Calculated properties

Task: estimate the optB88-vdW//rev-vdW-DF2 result for the reaction CH3OH* → CH3* + OH* on Mo(110) precovered with 2.3 (Cp) per nm² (1.75 nm² of surface per periodic cell) (remark: the same calculation in rev-vdW-DF2 missed its lab check on clean surfaces' barriers; the clean surface's cell may differ in width).
Answer: coverage-induced shift of the transition-state energy from its clean-surface value, both relative to the gas phase -0.02 eV

Task: estimate the r2SCAN-D4//ωB97X-D3(BJ) result for the vapor-phase ligand metathesis of BH2Br with AlH3 giving BH3 and AlH2Br (remark: not checked against measurements).
Answer: enthalpy of reaction at 298 K -72.0 kJ/mol

Q: What does RPBE on r2SCAN geometries give for the recoil ejection of HfF from the surface of rearranged form of amorphous HfO2 with F, then modified (added HF: 1.7 per nm²) (HfF kicked collectively along the outward normal, 4 Hf–F + 1 Hf–O bonds to the surface, Hf depth 1.84 Å below the top atom, cell area 1.19 nm², 0 K) (remark: not checked against measurements; a learned potential made the glass)?
A: The neutral HfF removal energy at frozen geometry is 17.70 eV.

Q: What does TASK give for oxygen-vacancy–nitrogen complex near the interface of an amorphous HfO2 film on amorphous SiO2 (1.5 Å into the a-SiO2 from interface 1) (remark: one site in one model; shallow levels aren't counted)?
A: The equilibrium charge state for EF = E_VBM of a-HfO2 is 1 e and the thermodynamically stable charge state for EF at the a-HfO2 CBM is -1 e.